We ran r2SCAN on Sc2Os3Si [P63/mmc] and found that its rigidity modulus is 71 GPa and its Young's modulus is 193 GPa.

We ran r2SCAN+U on α-cobalt sulfate and found that its density is 3.84 g/cc. As measured, it has a density of 3.86 g/cm³ (α, 298 K, crystallographic).

We ran Boltzmann equation in the hybrid HSE06, with Si's mass set to 72.6 on AgGaSi2AsP3 [No. 1] (temperature: 300, grain: 50, mass of: Si, mass: 72.6) and found that its direction-averaged κL (50 nm grains, 300 K, HSE06 phonon BTE, one element's mass modified) is 4.20 W m-1 K-1.

We ran HSE06 on B2Te2O9 [No. 13] and found that its enthalpy of formation is -1.42 eV per atom.

When lithium gallium tin phosphide (LiGa3SnP4) [No. 160] is calculated with r2SCAN+rVV10, the average volume per atom is 21.4 Å^3/atom.

When CaIn2P2 [P63/mmc] is calculated with ensemble Monte Carlo (on r2SCAN's valleys corrected by HSE06), the (v_peak − vd(2E_peak))/v_peak for electrons is 10 %, the electron peak velocity v_peak is 0.94 10⁷ cm/s, the electric field to reach 90% of the maximum electron drift velocity is 42 kV/cm, the electron mobility parallel to the electric field (Monte Carlo) is 370 cm²/Vs, the ensemble-averaged electron energy at a field strength of 100 kV/cm is 0.186 eV and the transient electron drift velocity averaged over the initial 50 nm at 100 kV/cm is 1.07 10⁷ cm/s.

We ran r2SCAN on Sr3FeVReO9 [No. 99] and found that its smallest principal value of the plasma frequency tensor is 0.10 eV, its largest plasma energy ħω_p along any direction is 2.54 eV, its Drude plasma frequency for E ∥ a is 2.54 eV, its plasma frequency along the b axis is 2.54 eV, its c-axis plasma frequency is 0.10 eV and its rms Fermi velocity is 3.61 10⁵ m/s.

We ran r2SCAN+rVV10 on Hf4NbTe4 [I4/m] and found that its average volume per atom is 23.6 Å^3/atom.